Calculated properties

| Compound | Symmetry | System | Theory | Remark | Result |
|---|---|---|---|---|---|
| chalcopyrite Ga2AsP | I-42d | As vacancy | r²SCAN with HSE06 band edges | further charges may be stable | photoluminescence linewidth at 300 K for recombination of a conduction-band electron with the defect in charge state +1 0.33 eV |
| gamma-Ca2SiO4 | - | Ca monovacancy, crystallographic site 4a located at 0, 0, 0 | r²SCAN with HSE06 band edges | further charges may be stable | photoluminescence linewidth at 300 K for recombination of a conduction-band electron with the defect in charge state -1 0.72 eV |
| LiSbF6 | No. 148 | Li self-interstitial | r²SCAN with HSE06 band edges | further charges may be stable | PL FWHM (300 K, hole capture, initial charge 0) 0.91 eV |
| La4N2Se3 | No. 15 | C-for-N substitution | r²SCAN+rVV10 with HSE06 band edges | - | PL FWHM (300 K, hole capture, initial charge -1) 0.36 eV |